Crystal, Case, Method, Remark, Result
aqueous oxidation of the Si-Si bond of Si(SiH3)(PH2)(OH)-SiH3 (a cluster model of silicon with phosphorus) by H2O2, "3 further explicit waters, etchant at 1 mol/L, an alternative to the lowest path found, multistep oxidation", ωB97M-V/C-PCM//B3LYP-D4, this method missed its lab check, Gibbs free energy of activation ΔG‡ at 25 °C for the greatest climb from the reactants or any previously reached minimum 118.7 kJ mol⁻¹
amorphous-phase In₂O₃, "O atom (bonded to 4 In at 2.11 to 2.44 Å), defect-free, quenched sample 4", HSE06 on r2SCAN geometries, such values missed their lab check; a learned potential made the glass, C_Q (e²qQ/h) of ¹⁷O -3.00 MHz
clean Cu₂O(111), "ordered monolayer of the thiol C12H10S (R-SH → RS* + H*, R = biphenyl-4-yl, H* on a surface anion), 4.84 molecules per nm², 3 per cell", optB88-vdW on rev-vdW-DF2 geometries, "this kind of calculation missed its lab check; such changes were mostly too negative; a non-stoichiometric surface may be more stable; the molecules pull a cation off the surface, and may etch it", "vacuum level shift ΔE_vac on coating, excluding band bending -1.42 eV"
single tungsten atom on the (111) face of rhodium, unreacted with the surface, GGA-PBEsol, the same calculation in r2SCAN+rVV10 missed its lab check, "energy gain on adsorption of an isolated atom, E(slab) + E(free atom) − E(adatom/slab) 7.27 eV"